Simulation summary

Within HSE06 hybrid DFT, the neutral Mg self-interstitial in MgCdS2 (R3m, No. 160) (32-site supercell, all Δμ = 0 relative to the elemental phases) (remark: doubtful: it includes the strain energy of another functional's geometry) is found to have a formation energy of 2.04 eV.

CsRb2Au3SbAs (R3m, No. 160) was studied in DFT (PBEsol) (remark: doubtful), where its static dielectric constant equals 14.0.